We ran HSE06@PBE on a neutral missing Se atom (site 1 of 4) in a sheet of BiSb₃Se₄Te₂ (20-atom cell) and found that its calculated maximum bandgap in the neighbourhood of the Fermi energy is 0.680 eV and its calculated HOMO-LUMO energy gap ΔE_HL is 0.379 eV. Experimentally, undoped Mg2SiO4 (forsterite, Pnma) has a band gap of 8.7 eV (300 K, normal-incidence specular reflectance). We ran LDA on neutral H at an interstitial site in magnesium orthosilicate (Mg₂SiO₄) (Fd3̄m, No. 227) (28-atom cell) and found that its calculated maximum bandgap in the neighbourhood of the Fermi energy is 4.758 eV and its calculated HOMO-LUMO energy gap ΔE_HL is 0.000 eV. We ran HSE06@PBE on GeSi2N4 (Cc) and found that its calculated maximum bandgap in the neighbourhood of the Fermi energy is 4.952 eV and its calculated HOMO-LUMO energy gap ΔE_HL is 4.952 eV. When a neutral Ga antisite on the Al site (site 1 of 2) in ordered Al₀.₅Ga₀.₅N (P3m1, No. 156) (32-atom cell) is calculated with HSE06@PBE, the calculated maximum bandgap in the neighbourhood of the Fermi energy is 4.064 eV and the calculated HOMO-LUMO energy gap ΔE_HL is 4.064 eV.